crystal; space group; case; functional; min. optical phonon freq. at Γ (imag. as negative) [cm^-1]
θ-Al₂O₃; -; +1% uniaxial strain parallel to [010]; rigid-ion Morse (force field); 178.2
Cr₂MoN₃; Immm; -; MACE-MPA-0 (machine-learned potential); -129.9